Within transition-state theory on r²SCAN+rVV10, the reaction SiH2Cl2(g) → SiH2Cl* + Cl* (dissociative adsorption; the two halves go to the two atoms of one dimer) at whichever two nearby dimer atoms give the lowest path (bare Si and bare Si) on clean Si(001)-(2×1) under +1.5% biaxial strain (2.44 nm² cell) (remark: this method missed its lab check on barriers; a barrierless path may exist) is found to have a decadic logarithm of the rate per available site in 1/s, from the gas phase over the barrier, at 1 Torr and 400 °C of 2.8, a decadic logarithm of the rate per available site in 1/s, from the gas phase over the barrier, at 1 Torr and 600 °C of 2.5, a decadic logarithm of the rate per available site in 1/s, from the gas phase over the barrier, at 1 Torr and 800 °C of 2.4, a decadic logarithm of the rate per available site in 1/s, from the gas phase over the barrier, at 1 Torr and 1000 °C of 2.3, a common logarithm of the rate constant in s⁻¹ for the adsorbed reactant to cross the barrier at 400 °C of 11.0 and a common logarithm of the rate constant in s⁻¹ for the adsorbed reactant to cross the barrier at 600 °C of 11.2.
The reaction O-SiMe3* + MoO2Cl2 → O-MoO2Cl* + SiMe3Cl (inhibitor's displacement; following O-H* + SiMe3(NMe2) → O-SiMe3* + HNMe2; the grafted Si is bonded to one O of the surface) on hydroxylated α-cristobalite SiO2(101) with 4.9 single silanols per nm² (1.63 nm² cell) was studied in transition-state theory on r²SCAN+rVV10 (remark: not checked against measurements), where its decadic logarithm of the rate per available site in 1/s, from the gas phase over the barrier, at 1 Torr and 100 °C equals -19.6, its decadic logarithm of the rate per available site in 1/s, from the gas phase over the barrier, at 1 Torr and 200 °C equals -15.8, its decadic logarithm of the rate per available site in 1/s, from the gas phase over the barrier, at 1 Torr and 300 °C equals -13.2, its decadic logarithm of the rate per available site in 1/s, from the gas phase over the barrier, at 1 Torr and 400 °C equals -11.4, its common logarithm of the rate constant in s⁻¹ for the adsorbed reactant to cross the barrier at 100 °C equals -15.9 and its common logarithm of the rate constant in s⁻¹ for the adsorbed reactant to cross the barrier at 200 °C equals -10.3.
Within transition-state theory on rev-vdW-DF2//r²SCAN+rVV10, the reaction SiH2Cl2(g) → SiHCl2* + H* (dissociative adsorption) at the two atoms of one dimer (bare Si and bare Si) on Si0.5Ge0.5(001)-(2×1), clean surface (2.46 nm² cell) (remark: r2SCAN+rVV10 missed its lab check on barriers; one random arrangement of the alloy) is found to have a decadic logarithm of the rate per available site in 1/s, from the gas phase over the barrier, at 1 Torr and 400 °C of 1.6, a decadic logarithm of the rate per available site in 1/s, from the gas phase over the barrier, at 1 Torr and 600 °C of 1.6, a decadic logarithm of the rate per available site in 1/s, from the gas phase over the barrier, at 1 Torr and 800 °C of 1.6, a decadic logarithm of the rate per available site in 1/s, from the gas phase over the barrier, at 1 Torr and 1000 °C of 1.7, a common logarithm of the rate constant in s⁻¹ for the adsorbed reactant to cross the barrier at 400 °C of 10.1 and a common logarithm of the rate constant in s⁻¹ for the adsorbed reactant to cross the barrier at 600 °C of 10.5.